We ran phonons alone in r2SCAN, at 300 K on Ti2SiN (P63/mmc) and found that its r2SCAN electron mean free path at 300 K, including any spin-orbit correction is 10.4 nm and its phonon-limited electrical resistivity at 300 K (r2SCAN, including any spin-orbit correction) is 13.00 micro-ohm cm.
When Ti4Al2CO (P-3m1) is calculated with phonons alone in r2SCAN, at 300 K, the r2SCAN electron mean free path at 300 K, including any spin-orbit correction is 7.9 nm and the phonon-limited electrical resistivity at 300 K is 37.02 micro-ohm cm.